DFT results

bare Ir(111), ordered monolayer of the sulfonic acid C6H6O3S (R-SO3H → RSO3* + ½ H2, R = phenyl), 4.49 molecules per nm², 2 per cell by rev-vdW-DF2 (remark: not checked against measurements; a thicker slab probably binds a little more strongly) -> energy of reaction per attached molecule starting from the unfunctionalised substrate and the gas (negative if downhill) -1.17 eV, energy change per unit area on reaction of the gas with the uncoated surface (negative if energy is released) -5.2 eV/nm²
pristine Re(0001), ordered monolayer of the carboxylic acid C11H5F17O2 (R-COOH → RCOO* + ½ H2, R = 1H,1H,2H,2H-perfluorodecyl), packing density 3.81 molecules/nm², 1 per supercell by BEEF-vdW on rev-vdW-DF2 geometries (remark: not checked against measurements) -> energy of reaction per attached molecule starting from the unfunctionalised substrate and the gas (negative if downhill) -1.85 eV, bare-substrate work function 5.24 eV
bare α-Al2O3(1-102), ordered monolayer of the carboxylic acid C11H5F17O2 (R-COOH → RCOO* + H*, R = 1H,1H,2H,2H-perfluorodecyl, H* on a surface anion), 2.05 molecules per nm², 1 per cell by optB88-vdW on rev-vdW-DF2 geometries (remark: not checked against measurements) -> energy of reaction per attached molecule starting from the unfunctionalised substrate and the gas (negative if downhill) -4.31 eV
clean GaN(10$\bar{1}$0), ordered monolayer of the phosphonic acid C8H19O3P (R-PO(OH)2 → RPO3H* + H*, R = octyl, H* on a surface anion), packing density 2.43 molecules/nm², 2 per supercell by rev-vdW-DF2 (remark: not checked against measurements; protons moved, so the layer isn't quite the equation's product) -> energy of reaction per attached molecule starting from the unfunctionalised substrate and the gas (negative if downhill) -5.60 eV, energy change per unit area on reaction of the gas with the uncoated surface (negative if energy is released) -13.6 eV/nm²